First-principles data

K2SrPbF8 (P2/m) by r2SCAN => F 2p electron count per atom (filled states) 5.7, occupied F 2p band center relative to the valence band maximum -1.75 eV